Computed values

HCOOH(a) → HCOO(a) + H(a) on the Mo(110) surface with a preadsorbed oxygen density of 6.2 atoms/nm², slab cell with a surface area of 1.12 nm² by r²SCAN+rVV10//rev-vdW-DF2 (remark: the same calculation in rev-vdW-DF2 missed its lab check on clean surfaces' barriers; the barrier may be too high, as the path starts above the reactants' lowest state) -> reverse activation barrier from the separately adsorbed products 1.79 eV, change in apparent activation energy relative to the clean surface, both measured from the gas phase 0.48 eV